Calculated properties

- wurtzite GaN with Ca on 25% of the cation sites and Ge on 25% of the cation sites, stress-free, one quasi-random Ga24Ca12Ge12N48 cell: DFT (LDA) (remark: not checked against measurements) electromechanical coupling coefficient k_t² 4.9 %
- Mg-doped wurtzite AlN with 6.25% cation substitution and compensating N vacancies on 2.08% of N sites, stress-free, one quasi-random Al45Mg3N47 cell: DFT (r2SCAN) (remark: the same calculation in r2SCAN+rVV10 missed its lab check) electromechanical coupling coefficient k_t² 8.1 %
- wurtzite Al0.67Sc0.33N doped with 4.17% B on the cation sites, stress-free, one quasi-random Al30Sc16B2N48 cell: DFT (LDA) (remark: the same calculation in r2SCAN+rVV10 missed its lab check) electromechanical coupling coefficient k_t² 27.4 %
- wurtzite GaN with Zn on 8.33% of the cation sites and Nb on 4.17% of the cation sites, stress-free, one quasi-random Ga42Zn4Nb2N48 cell: hybrid DFT (HSE06) (remark: not checked against measurements) electromechanical coupling coefficient k_t² 1.8 %
- wurtzite ZnO doped with 50% Mg on the cation sites, (0001) film at +3% biaxial strain, one quasi-random Zn24Mg24O48 cell: DFT-PBEsol (remark: not checked against measurements) electromechanical coupling coefficient k_t² 42.8 %
- wurtzite Al0.75Sc0.25N co-doped with Ca (2.08% of cation sites) and Zr (2.08% of cation sites), stress-free, one quasi-random Al34Sc12ZrCaN48 cell: r²SCAN+rVV10 (remark: this method missed its lab check) electromechanical coupling coefficient k_t² 15.6 %
- wurtzite AlN co-doped with In (12.5% of cation sites) and La (12.5% of cation sites), stress-free, one quasi-random Al36In6La6N48 cell: hybrid DFT (HSE06) (remark: the same calculation in r2SCAN+rVV10 missed its lab check) electromechanical coupling coefficient k_t² 6.5 %
- wurtzite ZnO doped with 33.3% Mg on the cation sites, (0001) film at +2% biaxial strain, one quasi-random Zn32Mg16O48 cell: DFT (r2SCAN) (remark: not checked against measurements) electromechanical coupling coefficient k_t² 21.4 %
- wurtzite ZnS doped with 25% Cd on the cation sites, stress-free, one quasi-random Zn36Cd12S48 cell: DFT (LDA) (remark: not checked against measurements) electromechanical coupling coefficient k_t² 0.6 %
- wurtzite AlN co-doped with Zn (12.5% of cation sites) and Ti (12.5% of cation sites), stress-free, one quasi-random Al36Zn6Ti6N48 cell: hybrid DFT (HSE06) (remark: the same calculation in r2SCAN+rVV10 missed its lab check) electromechanical coupling coefficient k_t² 8.5 %
- wurtzite AlN doped with 8.33% Lu on the cation sites, (0001) film at +3% biaxial strain, one quasi-random Al44Lu4N48 cell: DFT-PBEsol (remark: the same calculation in r2SCAN+rVV10 missed its lab check) electromechanical coupling coefficient k_t² 21.6 %
- wurtzite AlN with Zn on 25% of the cation sites and Ta on 12.5% of the cation sites, stress-free, one quasi-random Al30Zn12Ta6N48 cell: DFT-PBEsol (remark: the same calculation in r2SCAN+rVV10 missed its lab check) electromechanical coupling coefficient k_t² 9.9 %
- wurtzite AlN with Ca on 4.17% of the cation sites and Zr on 4.17% of the cation sites, stress-free, one quasi-random Al44Ca2Zr2N48 cell: hybrid DFT (HSE06) (remark: the same calculation in r2SCAN+rVV10 missed its lab check) electromechanical coupling coefficient k_t² 9.4 %
- wurtzite GaN with Ca on 8.33% of the cation sites and Zr on 8.33% of the cation sites, (0001) film at 0% biaxial strain, one quasi-random Ga40Ca4Zr4N48 cell: DFT (r2SCAN) (remark: not checked against measurements) electromechanical coupling coefficient k_t² 3.3 %
- wurtzite AlN co-doped with Zn (16.7% of cation sites) and Zr (16.7% of cation sites), (0001) film at +1% biaxial strain, one quasi-random Al32Zn8Zr8N48 cell: DFT (r2SCAN) (remark: the same calculation in r2SCAN+rVV10 missed its lab check) electromechanical coupling coefficient k_t² 14.4 %
- wurtzite GaN doped with 50% Sc on the cation sites, (0001) film at -1% biaxial strain, one quasi-random Ga24Sc24N48 cell: r²SCAN+rVV10 (remark: not checked against measurements) electromechanical coupling coefficient k_t² 18.6 %
- wurtzite ZnO with Ca on 25% of the cation sites, stress-free, one quasi-random Zn36Ca12O48 cell: hybrid DFT (HSE06) (remark: not checked against measurements) electromechanical coupling coefficient k_t² 17.5 %
- wurtzite AlN co-doped with Mg (8.33% of cation sites) and Sn (8.33% of cation sites), stress-free, one quasi-random Al40Mg4Sn4N48 cell: r²SCAN+rVV10 (remark: this method missed its lab check) electromechanical coupling coefficient k_t² 8.3 %
- wurtzite AlN with 16.7% Sc on the cation sublattice, the Sc atoms filling neighboring basal planes in turn, stress-free, Al40Sc8N48 cell: r²SCAN+rVV10 (remark: this method missed its lab check) electromechanical coupling coefficient k_t² 7.8 %
- wurtzite AlN co-doped with Zn (25% of cation sites) and Ti (25% of cation sites), stress-free, one quasi-random Al24Zn12Ti12N48 cell: DFT (LDA) (remark: the same calculation in r2SCAN+rVV10 missed its lab check) electromechanical coupling coefficient k_t² 9.1 %
- wurtzite Al0.67Sc0.33N co-doped with Mg (8.33% of cation sites) and Ti (8.33% of cation sites), stress-free, one quasi-random Al24Sc16Ti4Mg4N48 cell: r²SCAN+rVV10 (remark: this method missed its lab check; functionals disagree widely) electromechanical coupling coefficient k_t² 35.1 %
- wurtzite AlN with Mg on 16.7% of the cation sites and Si on 16.7% of the cation sites, (0001) film at -2% biaxial strain, one quasi-random Al32Mg8Si8N48 cell: r²SCAN+rVV10 (remark: this method missed its lab check) electromechanical coupling coefficient k_t² 3.6 %
- wurtzite Al0.67Sc0.33N co-doped with Ca (8.33% of cation sites) and Si (8.33% of cation sites), stress-free, one quasi-random Al24Sc16Si4Ca4N48 cell: DFT (r2SCAN) (remark: the same calculation in r2SCAN+rVV10 missed its lab check) electromechanical coupling coefficient k_t² 18.0 %
- wurtzite GaN with Mg on 25% of the cation sites and Nb on 12.5% of the cation sites, stress-free, one quasi-random Ga30Mg12Nb6N48 cell: r²SCAN+rVV10 (remark: not checked against measurements) electromechanical coupling coefficient k_t² 5.3 %